DFT results

Al2Bi3In in No. 156 by PBE (remark: without LO-TO splitting) => highest optical phonon frequency at Γ 273 1/cm
Al2Ir in No. 123 by MACE-MPA-0 (machine-learned potential) (remark: without LO-TO splitting) => highest optical phonon frequency at Γ 362 1/cm
hcp ruthenium in No. 194, under biaxial strain of -1.6% in the (10-10) plane by GFN1-xTB (tight binding) (remark: without LO-TO splitting) => highest optical phonon frequency at Γ 236 1/cm
ordered MoS0.25SeTe0.75 in No. 156, under biaxial strain of +2% in the (0001) plane by PET-OMat-S+D3(BJ) (machine-learned potential) (remark: without LO-TO splitting) => highest optical phonon frequency at Γ 408 1/cm
MoNbSSe3 in No. 156 by GFN1-xTB (tight binding) (remark: without LO-TO splitting) => highest optical phonon frequency at Γ 350 1/cm
sodium tetrachlorobismuthate, freestanding sheet by PET-OMat-S (machine-learned potential) (remark: without LO-TO splitting) => highest optical phonon frequency at Γ 236 1/cm
In6P5As in C222, -1.6% biaxial strain in the (001) plane by r2SCAN (remark: without LO-TO splitting) => highest optical phonon frequency at Γ 339 1/cm
ordered HfSn0.5Si0.5O4 in No. 6 by PET-OMat-S (machine-learned potential) (remark: without LO-TO splitting) => highest optical phonon frequency at Γ 840 1/cm